Calculated properties

Q: What does r2SCAN+rVV10 give for the TiN(100)–single-layer MoSe2 interface?
A: The unrelaxed work of separation is 0.874 J/m², the spacing is 2.89 Å, the work function of the contact is 2.81 eV and the change of vacuum level on adding the sheet is 1.23 eV.

Q: What does r2SCAN+rVV10 with HSE06 band edges give for an YCu5(0001)/AlSb(111)B Schottky contact, coincidence cell 2 (remark: this method failed a lab check: a barrier's change between two metals on one substrate)?
A: The electron barrier is 1.14 eV and the hole barrier is 0.416 eV.

Q: What does r2SCAN+rVV10 with HSE06 band edges give for NaCl(110) grown on NdAlO3(10-14), coincidence cell 2 (remark: 4f levels left out)?
A: The valence offset (film less substrate) is -0.945 eV and the conduction offset (film less substrate) is 0.0639 eV.

Task: estimate the r2SCAN+rVV10 result for monolayer WS2 on VSe2.
Answer: unrelaxed work of separation 0.296 J/m², spacing 3.41 Å, work function of the contact 5.22 eV and change of vacuum level on adding the sheet -0.0769 eV

Q: What does r2SCAN give for the SiW3Zr2(331) surface (No. 212)?
A: The surface energy is 2.63 J/m².

Task: estimate the r2SCAN+rVV10 result for hexagonal CdSe(11-20) covered by BeSe(100).
Answer: work of separation 0.931 J/m², shortest distance across 2.10 Å and interface dipole -0.305 eV

Q: What does r2SCAN+rVV10 give for P42/mnm ZnF2(101) on R-3m MgB9N(0001)?
A: The work of separation is 1.32 J/m², the shortest distance across is 1.44 Å and the interface dipole is 0.490 eV.

Task: estimate the r2SCAN+rVV10 with HSE06 band edges result for an Ag(100)/PbO(100) Schottky contact (remark: this method failed a lab check: a barrier's change between two metals on one substrate).
Answer: electron barrier 0.798 eV and hole barrier 2.10 eV
Experiment gives Ag on PbO a Schottky barrier for electrons of 0.95 eV (300 K, n-type, highest reported value).

Task: estimate the r2SCAN+rVV10 with HSE06 band edges result for an YCu5(0001)/InF3(0001) Schottky contact (remark: this method failed a lab check: a barrier's change between two metals on one substrate).
Answer: electron barrier 0.168 eV and hole barrier 6.27 eV

Task: estimate the r2SCAN+rVV10 result for I4/mmm NbGa3(112) on P63mc GaN(11-20).
Answer: shortest distance across 2.03 Å and interface dipole -0.111 eV

Task: estimate the r2SCAN+rVV10 with HSE06 band edges result for Pnma PtSi(100) on F-43m ZnS(110) (remark: this method failed a lab check: a barrier's change between two metals on one substrate).
Answer: electron barrier 1.59 eV and hole barrier 1.81 eV

Task: estimate the r2SCAN result for Fe6HSi2 (No. 225).
Answer: density 6.81 g/cm³, energy above competing phases 46 meV/atom, cohesive energy 4.55 eV/atom and states at Fermi level 0.47 per eV per atom

Q: What does r2SCAN give for Ca2Bi2O7 (P3121)?
A: The bulk modulus is 118 GPa.

Task: estimate the r2SCAN+rVV10 result for ZnGa2Te4(100) covered by Au(100) (remark: this method failed a lab check: work of separation).
Answer: work of separation 1.09 J/m²

Task: estimate the r2SCAN+rVV10 with HSE06 band edges result for monolayer MoTe2 stacked on monolayer WSe2 (remark: this method failed a lab check: barrier for holes).
Answer: hole barrier from the lower sheet into the upper -0.125 eV

Q: What does r2SCAN give for AlFe on top of a-HfO2 (remark: a learned potential made the glass; this method failed a lab check: effective work function on HfO₂)?
A: The effective work function is 3.51 eV.